crystal	system	theory	remark	molecular adsorption energy (negative if bound) [eV]
a-SiO2 with 4.1 F/nm²	methoxo(methyl)bis(methylcyclopentadienyl)hafnium adsorbed, 1.45 nm² cell	ωB97M-V//r2SCAN+rVV10	not checked against measurements; one patch of a glass that a learned potential made; the adsorbed molecule has a nearly broken bond; the slab has a lower form	-1.07
clean TiN (100) facet	tricarbonyl(trimethylenemethane)ruthenium adsorbed on a full inhibitor layer of butanoic acid (bound by nPrCOOH → C4H7O2* + ½ H2; 5.6 per nm²), 1.78 nm² cell	optB88-vdW//r2SCAN+rVV10	not checked against measurements; its electronic state is in doubt	-0.61